compound & symmetry & functional & remark & K/μ & longitudinal sound velocity vL [km/s] & transverse wave speed cT [km/s] & mean sound speed [km/s] & Debye temperature θD [K] & minimum lattice thermal conductivity [W/mK] \\
\hline
AgHf3Mn2 & P4/mmm & r2SCAN & metallic, and in good metals electrons carry most of the heat & 2.36 & 4.28 & 2.23 & 2.49 & 289 & 0.74 \\
Ca4InSnN2 & Amm2 & r2SCAN & metallic, and in good metals electrons carry most of the heat & 1.42 & 5.03 & 3.03 & 3.35 & 358 & 0.79 \\
CsCl-type AuEr & - & r2SCAN & metallic, and in good metals electrons carry most of the heat & 2.76 & 3.34 & 1.65 & 1.85 & 196 & 0.47 \\
tungsten sulfoselenide & P-3m1 & r2SCAN+rVV10 & - & 1.38 & 3.63 & 2.20 & 2.43 & 270 & 0.62 \\
sulvanite-type copper tantalum selenide & - & r2SCAN & - & 1.55 & 3.35 & 1.97 & 2.19 & 230 & 0.51 \\
Ga2LaPd & Cmmm & r2SCAN & metallic, and in good metals electrons carry most of the heat & 2.04 & 4.47 & 2.43 & 2.71 & 291 & 0.68 \\
MgAlBO4 & Pnma & r2SCAN & - & 1.47 & 9.95 & 5.94 & 6.57 & 954 & 2.9 \\
VZn2 & I4/mmm & r2SCAN & metallic, and in good metals electrons carry most of the heat & 2.05 & 5.03 & 2.73 & 3.05 & 378 & 1.0 \\
Zn2Ti3O8 & R-3m & r2SCAN & - & 2.62 & 7.16 & 3.60 & 4.04 & 538 & 1.6 \\
K3Na8Fe(NO3)2(SO4)6·6H2O & R-3 & r2SCAN+U+rVV10 & - & 2.10 & 4.89 & 2.64 & 2.95 & 382 & 1.1 \\
Se8V9 & P1 & r2SCAN & - & 1.42 & 4.48 & 2.70 & 2.98 & 334 & 0.78 \\
C4MnY2 & P-1 & r2SCAN & metallic, and in good metals electrons carry most of the heat & 2.01 & 6.46 & 3.53 & 3.94 & 495 & 1.3 \\
Sr2YAgS4 & P2/m & r2SCAN & - & 2.10 & 4.86 & 2.62 & 2.93 & 301 & 0.67 \\
Br11Pa & P-1 & r2SCAN+rVV10 & - & 2.50 & 2.02 & 1.03 & 1.16 & 105 & 0.21 \\
Cr2Pd6Au & Fmmm & r2SCAN & metallic, and in good metals electrons carry most of the heat & 2.89 & 4.56 & 2.22 & 2.49 & 301 & 0.82 \\
rubidium beryllium fluoroborate & R-3c & r2SCAN & - & 1.42 & 6.06 & 3.65 & 4.04 & 518 & 1.4 \\